{"formula": "monoclinic Hg3ZnS2Se2", "sg": "C2, monoclinic", "xc": "HSE06", "remark": "doubtful: it includes the strain energy of another functional's geometry", "enthalpy of mixing ΔH_mix from the I-42d end members Hg2SSe and Zn2SSe [meV/atom]": 6.293}